{"compound": "Fe2NiRuP2", "space_group": "Pmc21, #26", "method": "r²SCAN", "shear modulus μ [GPa]": 92.0, "Young's modulus of elasticity [GPa]": 242, "Poisson coefficient": 0.32, "calculated density [g/cc]": 8.12, "bulk modulus of elasticity [GPa]": 217, "universal anisotropy factor A_U": 0.39}
{"compound": "Cu2MoTe4", "space_group": "I-42m", "method": "r²SCAN+rVV10", "shear modulus μ [GPa]": 17.9, "Young's modulus of elasticity [GPa]": 44.0, "Poisson coefficient": 0.23, "calculated density [g/cc]": 6.31, "bulk modulus of elasticity [GPa]": 25.1, "universal anisotropy factor A_U": 0.90}
{"compound": "half-Heusler MgCuBi", "method": "r²SCAN", "shear modulus μ [GPa]": 34.1, "Young's modulus of elasticity [GPa]": 86.9, "Poisson coefficient": 0.28, "calculated density [g/cc]": 7.66, "bulk modulus of elasticity [GPa]": 64.4, "universal anisotropy factor A_U": 0.20}
{"compound": "FeTi2O2(PO4)2", "space_group": "P21/c, #14", "method": "r²SCAN+U", "shear modulus μ [GPa]": 46.9, "Young's modulus of elasticity [GPa]": 122, "Poisson coefficient": 0.30, "calculated density [g/cc]": 3.54, "bulk modulus of elasticity [GPa]": 90.7, "universal anisotropy factor A_U": 0.78}